With r2SCAN+rVV10//rev-vdW-DF2, we obtain for the bond-breaking step BH3* → BH2* + H* on boron-precovered molybdenum (321), 16.2 B nm⁻² (1.11 nm² cell) (remark: the same calculation in rev-vdW-DF2 missed its lab check on clean surfaces' barriers; the barrier may be too high, as the path starts above the reactants' lowest state; the surface itself rearranges; the layer rearranges into a higher form than its reference, and a lower one may exist; the search may have missed a lower arrangement of the layer) an Ea from the adsorbed reactant of 0.67 eV, a reverse activation barrier from the separately adsorbed products of 0.85 eV, an apparent activation barrier, referenced to the gas-phase reactant of -2.17 eV and a TS energy shift, covered minus clean surface, gas-referenced of 0.91 eV. With RPBE//rev-vdW-DF2, we obtain for the reaction O2* → 2 O* on Ir(100) (remark: it probably has a faster way to split) an Ea from the adsorbed reactant of 0.08 eV and an apparent activation barrier, referenced to the gas-phase reactant of -1.24 eV. Calculations on the WO(C2H4)Cl3* fragmentation step giving WOCl3* + C2H4* on an W(110) slab with optB88-vdW//rev-vdW-DF2 (remark: the same calculation in rev-vdW-DF2 missed its lab check; only an estimate, as no saddle converged) yield an Ea from the adsorbed reactant of 0.89 eV. Calculations on the SiH4* → SiH3* + H* reaction on PF3-precovered (3.1 PF3/nm²) RuSi(110) of CsCl type with Ru/Si termination (0.97 nm² cell) with rev-vdW-DF2 (remark: this method missed its lab check on clean surfaces' barriers) yield an Ea from the adsorbed reactant of 0.29 eV, a reverse activation barrier from the separately adsorbed products of 0.46 eV, an apparent activation barrier, referenced to the gas-phase reactant of -0.97 eV and a TS energy shift, covered minus clean surface, gas-referenced of 0.24 eV. Calculations on the reaction Ru(cymene)(tmm)* → Ru(tmm)* + cymene* on Ru(0001) precovered with 7.5 NH per nm² (1.59 nm² cell, cymene: p-cymene, tmm: trimethylenemethane) with rev-vdW-DF2 (remark: this method missed its lab check on clean surfaces' barriers; the layer has a lower arrangement that the search missed; the path may rise further; only an estimate, as no saddle converged) yield an Ea from the adsorbed reactant of 0.78 eV and an apparent activation barrier, referenced to the gas-phase reactant of -0.19 eV. With rev-vdW-DF2, we obtain for the reaction Mo((CH3)3CN)2(NH3)* → Mo((CH3)3CNH)((CH3)3CN)(NH2)* on Mo/N-terminated β-Mo2N(001) (remark: this method missed its lab check; the program warned about an electronic state) an Ea from the adsorbed reactant of 0.95 eV. With r2SCAN+rVV10//rev-vdW-DF2, we obtain for the reaction MoBr4* → MoBr3* + Br* on Si-terminated tetragonal MoSi2(112) precovered with 5.6 I per nm² (1.24 nm² cell) (remark: the same calculation in rev-vdW-DF2 missed its lab check on clean surfaces' barriers; the surface itself rearranges; the layer rearranges into a higher form than its reference, and a lower one may exist; the search may have missed a lower arrangement of the layer) an Ea from the adsorbed reactant of 1.14 eV, an apparent activation barrier, referenced to the gas-phase reactant of 0.92 eV and a TS energy shift, covered minus clean surface, gas-referenced of 3.90 eV. Calculations on the dissociation step *CHCHCCHC → *CHCHCCH + *C on the (100) facet of Rh with rev-vdW-DF2 (remark: this method missed its lab check) yield an Ea from the adsorbed reactant of 1.01 eV.